Computed values

* amorphous Al2O3 between TaN(001) electrodes with 4.8 more O per nm², Ta atom (bonded to 1 O at 2.02 Å and 5 N at 2.14 to 2.34 Å; bonded to the added O; 4.3 Å into the electrode from the electrode's outer plane) at interstitial O (3.3 Å into the electrode from the electrode's outer plane) in a stack: DFT-r2SCAN (remark: one small model of the interface; the stack has a lower, rebuilt form; includes a wider rearrangement of the stack) ground-state QTAIM charge of Ta 1.78 e
* clean Ru(0001) surface, Ta atom (in C8H24N4Ta; bonded to 4 N, and to Ru of the surface) of reacted Ta(NMe2)5 (split into C8H24N4Ta (on Ru) and C2H6N (on Ru)), adsorbate coverage of 0.99 per nm²: r²SCAN on r²SCAN+rVV10 geometries (remark: other products may be lower) ground-state QTAIM charge of Ta 2.12 e, Bader charge on core-ionised Ta, counting the hole's positive charge 1.64 e, adsorbate Bader electron gain in the core-hole state (overstates charge transfer) 1.18
* one Ta atom on free-standing monolayer 1T-PtSe2 with two Se vacancies, one in each face and as close as they can be, where it lands: r²SCAN+rVV10 Ta Bader charge 1.82 e, Hirshfeld atomic spin moment, Ta 0.03 μB, total spin magnetic moment 1 μB, closest Ta–Pt distance 2.39 Å, closest Ta–Se distance 2.47 Å
* one Ta atom on a substrate-free 1H-WSe2 single layer with an isolated Se vacancy in the upper atomic plane of Se, adsorbed from above: r²SCAN+rVV10 Ta Bader charge 0.79 e, Hirshfeld atomic spin moment, Ta 0.67 μB, total spin magnetic moment 1 μB, closest Ta–W distance 2.58 Å, closest Ta–Se distance 2.88 Å
* distorted, bare (100) slab of cubic TaN, surface Ta atom (bonded to 5 N, and to N of the adsorbate; 0.6 Å below the adsorbate-free surface's top heavy atom) beside intact adsorbed SiMe3(NHSiMe3), adsorbate coverage of 0.65 per nm²: r²SCAN on r²SCAN+rVV10 geometries (remark: the thin slab distorts; the surface is metastable, as it has a lower form; at best metastable, as a reacted form is lower) ground-state QTAIM charge of Ta 1.90 e, Bader charge on core-ionised Ta, counting the hole's positive charge 1.40 e
* one Ta atom on a free-standing octahedral (1T) HfS2 monolayer missing one S atom from its upper face, as adsorbed, bottom-side approach: r²SCAN+rVV10 Ta Bader charge 0.80 e, closest Ta–S distance 2.34 Å, closest Ta–Hf distance 2.92 Å
* α-quartz SiO2(0001) with a geminal silanol density of 9.7 nm⁻², Ta atom (bonded to 5 Cl, and to O of the surface) of intact adsorbed TaCl5, adsorbate coverage of 0.70 per nm²: r²SCAN on r²SCAN+rVV10 geometries ground-state QTAIM charge of Ta 2.57 e, Bader charge on core-ionised Ta, counting the hole's positive charge 2.28 e, adsorbate Bader electron gain in the core-hole state (overstates charge transfer) 0.15
* scandium trialuminide [Pm-3m, #221], Ta_Sc at the (111) SISF, R = 1/3[-1-12]: DFT-r2SCAN tantalum Bader net charge at the nearest site to the fault plane -0.62 e, nearest-neighbour distance of Ta at the site closest to the fault plane 2.823 Å, QTAIM charge of Ta at a site remote from the fault -0.65 e, shortest bond length of Ta in the bulk-like region away from the fault 2.858 Å, relaxation volume at a bulk-like site far from the fault plane -7.6 Å^3
* Ta_i in amorphous TiN, seeded in the largest open-volume sites and relaxed, site-averaged: DFT-r2SCAN (remark: a learned potential made the glass) Ta Bader charge in the transition state for the lowest-barrier migration hop 1.85 e, V_Bader(Ta) at the lowest-barrier saddle point 12.6 Å^3, Ta magmom at the transition state of the easiest hop 0.0 μB, distance from Ta to its nearest atom at the easiest hop's saddle 2.00 Å
* Ta_i in amorphous Ta50Si20N30, seeded in the largest open-volume sites and relaxed, site-averaged: DFT-r2SCAN (remark: a learned potential made the glass) Ta Bader charge in the transition state for the lowest-barrier migration hop 0.93 e, V_Bader(Ta) at the lowest-barrier saddle point 15.1 Å^3, Ta magmom at the transition state of the easiest hop 0.0 μB, distance from Ta to its nearest atom at the easiest hop's saddle 2.16 Å